Simulation summary

1. Hf2Zr3TaN6 (P3m1), (0001) in-plane biaxial strain of -4.5%: WC DOS near E_F (about ±0.4 eV) 0.323 states/eV per atom
2. NbW3S8 (Pmm2): PBE+D3(BJ) (remark: doubtful) DOS near E_F (about ±0.4 eV) 0.230 states/eV per atom